Computed values

F₆RuSr (space group P1̄, triclinic) by r²SCAN -> other spins edge below the valence band top 0.73 eV, other spins edge above the conduction band bottom 1.87 eV